Calculated properties

When RhPdZnAl (P4mm) is calculated with PBEsol, the density of states within about 0.4 eV of the Fermi energy is 0.313 states/eV per atom.
We ran r²SCAN on nickel on the titanium site (Ni_Ti) in L12 TiCo3 (Pm-3m, No. 221) (1 in 8) (remark: doubtful) and found that its density of states within about 0.4 eV of the Fermi energy is 0.787 states/eV per atom, its spin polarization around the Fermi energy is -87.60 %, its total spin moment ms of the cell is 25.95 μ_B and its maximum site-projected spin moment is 1.497 μ_B.